First-principles data

θ-tantalum nitride in P-6m2, #187, Zr(Ta) defect, 1 of 18 replaced; GGA-PBEsol (remark: doubtful); D(E) averaged from about 0.4 eV below to about 0.4 eV above EF 0.146 states/eV per atom
theta-aluminum oxide (100) surface, slab thickness = 11.6 Å; HSE06 hybrid DFT; VBM depth below vacuum 8.2 eV
trigonal W2SSe2Te in P3m1, #156, Te(Se)⁰ defect (site 1 of 2), supercell of 24 atoms; HSE06@PBE; calculated width of the largest electronic gap close to EF 1.006 eV; calculated energy of the lowest unoccupied state relative to the highest occupied state 1.006 eV
quartz (silica) in P3221, #154; GGA-PBEsol; a-axis lattice constant 4.949 Å; lattice constant c 5.442 Å; D_calc 2.592 g cm⁻³; avg. NN distance rNN 1.621 Å; minimum distance between any two atoms 1.621 Å; vs measured: a = 4.913, c = 5.405 Å (quartz, 298 K), density 2.65 g/cm³ (α-quartz (low quartz))
Heusler MnNi2Sn (110) surface in Fm-3m, #225, slab thickness = 4.2 Å; r2SCAN meta-GGA; WF 4.4 eV
tetragonal lithium zirconium antimonide LiZr2Sb3 in P-4m2, #115; DFT-LDA; volume 22 Å^3/atom
trigonal Sn3S5Se in P3m1, #156, Sn(i)⁰ defect, 36 atoms per supercell, pure elements as reference; PBE+D3 (remark: doubtful: it includes the strain energy of another functional's geometry); defect formation energy 0.6 eV
monoclinic Zn2Sn2GeO8 (100) surface in C2/m, #12, slab thickness = 10.4 Å; MACE-MPA-0 (machine-learned potential); surface energy σ 0.3 J/m2
cubic ruthenium antimonide Ru3Sb (111) surface in Pm-3m, #221, slab thickness = 4.5 Å; GGA-PBEsol; WF 4.5 eV
VNbO4 in P-421m; RPBE; D(E) averaged from about 0.4 eV below to about 0.4 eV above EF 0.339 states/eV per atom; DOS spin polarization near EF 88.65 %; maximum local spin moment 1.624 μB
hexagonal Ta2AsP (11-20) surface in P-6m2, #187, slab thickness = 10.1 Å; GGA-PBE; WF 4.3 eV
cubic intermetallic Pt3Ga7 in Im-3m, #229, V(Pt)⁰ defect, 40-atom host supercell, Pt-rich regime; r2SCAN meta-GGA; defect formation energy 2.6 eV
monoclinic BiSbTe3 in C2/m, #12, free-standing 2D crystal, layer count 2; rev-vdW-DF2; CBM depth below vacuum 4.6 eV
orthorhombic PtNiGeSi in Pmc21, #26; MACE-MPA-0 (machine-learned potential); heat of formation -0.5 eV/atom
orthorhombic intermetallic Ta2NbWMo2 in Cmm2, #35, Sn(Nb) defect, 1 of 4 replaced; r2SCAN+D3(BJ)-ATM; D(E) averaged from about 0.4 eV below to about 0.4 eV above EF 0.650 states/eV per atom
monoclinic strontium tungstate (SrWO4) in C2/c, #15, O(i)⁰ defect, 24 atoms per supercell, pure elements as reference; WC (remark: doubtful: it includes the strain energy of another functional's geometry); defect formation energy 1.2 eV